According to r²SCAN+rVV10, Ba-doped polar orthorhombic HfO<sub>2</sub> (Pca2₁) with Ba on 3.12% of cation sites and charge-compensating vacancies on 1.56% of O sites ((001) film, 0% biaxial strain, Hf<sub>31</sub>BaO<sub>63</sub> SQS cell, homogeneous polarization switching via the tetragonal phase) (remark: this method missed its lab check; the tetragonal structure is distorted; real films switch at far lower fields) has an intrinsic coercive field from the path's steepest slope (forward) of 16.7 MV/cm and an intrinsic coercive field from the path's steepest slope (backward) of 7.5 MV/cm. According to PBE0-D3(BJ)/SMD//B3LYP-D4, the aqueous reaction H3PO4 + SiCl(OH)2(NHSiH3) → SiH3(NH2) + SiCl(OH)2(OP(O)(OH)2) (undissociated molecules at 1 mol/L in pure water, no explicit solvent) (remark: checked against only a few measurements) has a Gibbs energy of reaction at 25 °C of -18.3 kJ/mol. At the r²SCAN+rVV10 with PBEsol's Born charges and ε∞ level, rutile TiO<sub>2</sub> with 1 Ti replaced by Sr and 2 O by F in a supercell of 16 formula units (lowest-energy arrangement identified, unstressed, P1, a ≤ b in the ideal rutile setting, single-domain constant-strain response at 0 K) (remark: this method missed its lab check; the rutile cell can't hold a distortion that may lower it; undoped rutile TiO2 comes out much too soft) shows a permittivity between fields of ±1 MV/cm (along c) of 232, a polarization induced by 1 MV/cm (along c, in the stiffer sense) of 17.86 μC/cm², an energy density stored at 1 MV/cm (along c, in the stiffer sense) of 8.03 J/cm³, a polarization induced by 1 MV/cm (along c, in the softer sense) of 22.96 μC/cm² and an energy density stored at 1 MV/cm (along c, in the softer sense) of 12.58 J/cm³. At the r²SCAN+rVV10 level, I on S's site in 2H-WS2 (space group P63/mmc) shows a Bader charge of the I atom (defect charge +1) of -0.08 e and a Bader charge of the I atom (defect charge 0) of -0.15 e. At the r²SCAN+rVV10 level, one Mo atom on free-standing monolayer h-BN with a single B vacancy, at 2% biaxial tension (at the transition state for passing through) shows a distance from the sheet's mid-plane of 0.03 Å, a Bader charge of Mo of 1.51 e, a Hirshfeld moment of Mo of 2.35 μB, a net spin moment of 3 μB, a shortest Mo-N distance of 1.87 Å and a deformation energy of the sheet of 1.04 eV. At the r²SCAN level, interstitial F in wurtzite BeO (space group P63mc) shows a distance from the F atom to its nearest neighbour, Be (charge +1) of 1.67 Å and a distance from the F atom to its nearest neighbour, Be (charge -1) of 1.58 Å. According to PBEsol ΔSCF on r²SCAN+rVV10 geometries, a C atom (in C4H12HfN2; bonded to 3 H and N; one of 4 alike) of the adsorbed product of the step O-H* + O-Hf(NMe2)3* → (O)2Hf(NMe2)2* + HNMe2 (earlier: Hf(NMe2)4 binds at O-H and loses NMe2 as HNMe2) on hydroxylated hexagonal La2O3(0001), with 10.0 OH per nm² (coverage 0.83 per nm²) (remark: its lab check passed, but had no case like this; one of several forms of this termination; the surface is metastable, as it has a lower form; the product may have lower forms; a little less sure, as it converged slowly) has a core-level C 1s binding energy (from the vacuum level of the adsorbate-free surface, calibrated to one measured line) of 289.25 eV. According to HISS, F on O's site in amorphous In-Ga oxide (In:Ga = 1:1) (at an O site originally bonded to Ga at 1.88 Å, Ga at 1.93 Å, In at 2.17 Å) (remark: a learned potential made the glass; not checked against measurements; one site in one model; includes a lasting rearrangement of the glass) has a reaction energy of filling the O vacancy (negative if favourable) (from ½F2, charge 0 when empty and +1 when filled, Fermi level at the conduction band minimum) of -5.13 eV and a reaction energy of filling the O vacancy (negative if favourable) (from ½F2, charge +2 when empty and +1 when filled, Fermi level at the conduction band minimum) of -5.04 eV. According to r²SCAN on r²SCAN+rVV10 geometries, an N atom (bonded to 2 C, and to Al of the surface) of intact adsorbed pyridine on Al(111) (clean surface) (areal coverage of 0.91 per square nanometer) has a Bader charge of N (ground state) of -1.48 e, a Bader charge of N (with the core hole, counting its charge) of -1.36 e and an adsorbate's gain of Bader electrons with the core hole (which overstates the charge transfer) of 0.99. At the ωB97M-V without VV10//ωB97X-D3(BJ) level, gaseous Pt(CO)3 (name: tricarbonylplatinum) (remark: not checked against measurements) shows a mean static electronic polarizability of 12.1 Å³. At the RPBE level, S solute at the Σ7(321)[-111] STGB of fcc Rh (one segregated atom for every 0.81 nm² of boundary) (remark: only its sign in r2SCAN was checked against measurements; a lower, rearranged form isn't counted) shows a Rice-Wang change in the work of separation per solute atom (negative if embrittling) (solute at its most stable site on either fracture surface) of -1.94 eV. According to rev-vdW-DF2, TaNCl<sub>4</sub>/ε-TaN(10-11) (N-terminated surface) (remark: some starts fell apart, so it may be short-lived) has a net Bader charge on the adsorbate of -1.40 e, a work function change on adsorption (one adsorbate per 1.12 nm²) of 0.38 eV and a highest harmonic wavenumber of the adsorbate of 840 cm-1. According to PBEsol ΔSCF on r²SCAN geometries, substitutional Ge on the Al site in rhombohedral lanthanum aluminate (space group R-3c) (charge +1, atom: Al with 6 O at 1.89 to 1.94 Å, 3.8 Å from the defect) (remark: such values missed their lab check, which had only other elements) has a core-level Al 2p binding-energy shift (relative to the perfect crystal) of 0.18 eV. According to rev-vdW-DF2//r²SCAN+rVV10, PH<sub>3</sub> adsorbed on hydroxylated wurtzite ZnO(10-10), with 3.0 terminal OH, 3.0 bridging OH and 3.0 H<sub>2</sub>O per nm² (adsorbed as the whole molecule, 0.75 per square nanometre) (remark: not checked against measurements) has an adsorption energy (negative if bound) of -0.27 eV. According to RPBE on r²SCAN+rVV10 geometries, an MFM capacitor at V = 0 (film: Pca21 Hf<sub>0.5</sub>Zr<sub>0.5</sub>O<sub>2</sub> (001), both electrodes: TiN (111) with Ti termination) (8 cation planes thick, ordered alloy, rock-salt TiN strained to fit the film, abrupt single-domain model, polarization counted from cubic fluorite, polarized from bottom to top, with one O vacancy between cation planes 4 and 5 from the bottom, on a site that is fourfold in the bulk, one per 79 Å², neutral cell) (remark: not checked against measurements; the film became distorted at an interface) has a vacancy formation energy (relative to O2 at 0 K, uncorrected) of 5.45 eV. At the r²SCAN level, a free-standing (100) slab, 0.66 nm thick, of cobalt monosilicide (space group P2<sub>1</sub>3) (12 at. layers, each face Co/Si-term. and cut 0.87 Å above next Co/Si layer, ordered H(ads) on top face, 5.2 at./nm², T = 300 K, I ∥ higher-conductance in-plane <100>) (remark: not checked against measurements; magnetic here, unlike the bulk, perhaps spuriously) shows a ballistic conductance per width (Fermi level shifted by -0.2 eV) of 3.24 G₀/nm, a ballistic conductance per width (Fermi level shifted by -0.1 eV) of 2.86 G₀/nm, a ballistic conductance per width (Fermi level shifted by +0.1 eV) of 1.91 G₀/nm and a ballistic conductance per width (Fermi level shifted by +0.2 eV) of 2.00 G₀/nm. At the ωB97M-V//ωB97X-D3(BJ) level, the gas-phase dissociative electron attachment e⁻ + Nb(OEt)4 → Nb(OEt)3 + OEt⁻ (remark: not checked against measurements) shows a thermochemical threshold energy at 0 K of 2.19 eV. At the RPBE on r²SCAN geometries level, the Si primary knock-on atom (PKA) in silicon (space group Fd-3m) (single 11.9 eV recoil along [0.69 1 -0.38] in a 144-atom cell at 0 K, 4-fold Si coordination, launched 54° from the vector to a bonded neighbour, initial line of flight passing 1.2 Å from the Si atom 4.3 Å ahead) (remark: not checked against measurements) shows a potential energy over the perfect crystal's (at the trajectory's highest frame) of 9.65 eV. At the HSE06 (partly with r²SCAN force constants) + T-matrix and Boltzmann transport level, substitutional Nb on the In site in indium phosphide (1E20 defects/cc, defect charge +2, free-carrier scattering off) (remark: the same calculation in r2SCAN missed its lab check on dopants that give free carriers; the defect's scattering is probably a little low; from a small supercell, whose images affect the defect strongly) shows a mean phonon-defect scattering rate (0.5 THz) of 0.069 ns⁻¹, a mean phonon-defect scattering rate (1 THz) of 1.8 ns⁻¹, a mean phonon-defect scattering rate (1.5 THz) of 19 ns⁻¹, a mean phonon-defect scattering rate (2 THz) of 55 ns⁻¹ and a mean phonon-defect scattering rate (3 THz) of 78 ns⁻¹. At the B2GP-PLYP-D3(BJ)//ωB97X-D3(BJ) level, the dissociative attachment of a free electron to SnCl<sub>3</sub>I (gas phase, products SnCl<sub>3</sub>⁻ and I) (remark: not checked against measurements) shows a thermochemical threshold energy at 0 K of -1.68 eV. According to DD-PBE0 on HSE06 geometries, an O vacancy in m-zirconia (charge +1, spin 1/2, on the O site with 3 Zr at a mean 2.09 Å, about C1 symmetry, nucleus: Zr with 6 O at 2.05 to 2.17 Å, 4.15 Å from the atom with the most spin) (remark: hardly checked against measurements for such a metal; the orbital term is left out, and may be large; the isotropic part lacks core polarization) has an axial ⁹¹Zr hyperfine coupling b (A∥ = a + 2b) of -8.91 MHz. According to optB88-vdW//r²SCAN+rVV10, tetrakis(dimethylamido)hafnium adsorbed on a full inhibitor layer of butanethiol (bound by BuSH → C4H9S* + ½ H2; 5.6 per nm²) on bare TiN(100) (1.78 nm² cell) (remark: not checked against measurements; its electronic state is in doubt; the reference layer relaxed to a lower form) has a molecular adsorption energy (negative if bound) of -0.74 eV. According to rev-vdW-DF2 on r²SCAN+rVV10 geometries, the reaction Ge-O + H2 → Ge-H + H-O of one molecule with one Ge-O bond in vitreous GeO<sub>2</sub> (for one representative 1.75 Å Ge–O bond, attacked Ge coordinated by 4 O, leaving O by 2 Ge, Ge–O–Ge angle 132°) (remark: not checked against measurements; a learned potential made the glass) has an energy of the molecule beside the bond before it reacts (relative to the free gas and the empty glass) of -0.09 eV. According to DD-PBE0, O-vacancy defect in an a-In-Ga-O film composition of In:Ga = 3:1 (atomic) (N = 180 atoms, sample 3) (remark: a learned potential made the glass; not checked against measurements) has a long-range migration barrier from the deepest site (charge +2) of 1.32 eV. According to HSE06 on r²SCAN geometries, an O atom (bonded to 4 Zn; 3.51 Å from the defect) at an O vacancy holding one H (charge +1; as H on metal; the missing O was bonded to 2 Ga and 2 Zn; nearest metals Ga at 1.8 Å, Ga at 2.3 Å, Zn at 2.3 Å, Zn at 2.5 Å and Zn at 3.2 Å) in amorphous indium gallium zinc oxide with an atomic ratio of In:Ga:Zn = 1:3:6 (remark: such values missed their lab check; a learned potential made the glass) has a quadrupole coupling C_Q of ¹⁷O of -2.06 MHz. According to r²SCAN+rVV10, a C atom (bonded to 2 F, and to 2 Si of the surface) of intact adsorbed CF2 on pristine NiSi(010) in the Pnma setting with b as the smallest lattice parameter (areal coverage of 0.89 per square nanometer) (remark: the thin slab distorts; the surface is metastable, as it has a lower form; at best metastable, as a reacted form is lower; a bond of the surface opens) has a shortest bond length C-F of 1.35 Å, a longest bond length C-F of 1.41 Å, a shortest bond length C-Si (to the surface) of 1.99 Å, a longest bond length C-Si (to the surface) of 2.00 Å and a height above the adsorbate-free surface's top heavy atom of 1.3 Å. According to r²SCAN+rVV10, SrTiO<sub>3</sub> perovskite ((110) film, +2% epitaxial strain, Cc phase) (remark: not checked against measurements) has an effective coordination number of Ti of 5.6, a largest displacement of Ti from its ideal site of 0.14 Å and a largest displacement of O from its ideal site of 0.13 Å. According to a collision-limit estimate on ωB97M-V//PBE0-D3(BJ), the gas-phase reaction Zn(allyl)2 → Zn(allyl) + allyl (remark: not checked against measurements) has a log10 of an upper bound on the high-pressure rate constant in s⁻¹ (200 °C) of -6.2, a log10 of an upper bound on the high-pressure rate constant in s⁻¹ (300 °C) of -1.7 and a log10 of an upper bound on the high-pressure rate constant in s⁻¹ (400 °C) of 1.5. At the RPBE//r²SCAN+rVV10 level, the reaction Al(acnac)3* + 3 H* (on O) → Al vacancy holding 3 H + Al(acnac)3(g) (acnac = 4-iminopent-2-en-2-olate) at a top Al atom (originally bonded to 3 O) on clean (0001)-oriented α-Al<sub>2</sub>O<sub>3</sub> slab (surface area of 1.37 nm² per cell) (remark: not checked against measurements; a state may be metastable; crowded by its periodic images) shows a desorption energy of the etch product of 2.22 eV. According to HSE, Cl on O's site in a stack of monoclinic HfO<sub>2</sub>(010) between W(110) electrodes (1.9 Å from the terminating plane of the electrode at interface 1, local bonding 1 Hf + 2 W, density per area 9.4×10¹³ cm⁻²) (remark: one site in one model; includes another atom's leaving its site; only its sign was checked against measurements) has a shift of the electron barrier (positive if the effective work function rises) of 0.01 eV. At the r²SCAN+rVV10 level, Si(OMe)4 adsorbed on α-cristobalite SiO2(101) with 4.9 single silanols per nm² (coverage 0.61 per nm², intact) shows a deformation energy of the surface of 0.23 eV, a deformation energy of the adsorbate of 0.15 eV, an interaction energy of the deformed adsorbate and surface of -1.40 eV and a nonlocal dispersion term of the adsorption energy of -0.42 eV. At the r²SCAN ΔSCF on r²SCAN+rVV10 geometries level, a C atom (bonded to 2 F and C, and to O of the surface; one of 2 alike) of intact adsorbed hexafluorobutadiene on bare amorphous InGaZnO4 (coverage 0.86 per nm²) (remark: not checked against measurements; one small patch, and a learned potential made the glass; a bond of the surface opens) shows a core-level C 1s binding-energy shift (relative to C bonded to 2 F and C in gaseous C4F6) of 0.13 eV, an initial-state part of the C 1s shift (relative to C bonded to 2 F and C in gaseous C4F6) of 0.92 eV and a final-state (screening) part of the C 1s shift (relative to C bonded to 2 F and C in gaseous C4F6) of -0.79 eV.